Calculated properties

Within r²SCAN, Si substituting for Al (8-fold site) in MoRu5Al4 (P4/mmm) (1 in 16) is found to have a lattice parameter a of 2.983 Å, a lattice parameter c of 15.17 Å, an average nearest-neighbor distance at the 8-coordinate dopant site of 2.541 Å and a ΔV_atom/V_atom of -0.444 %.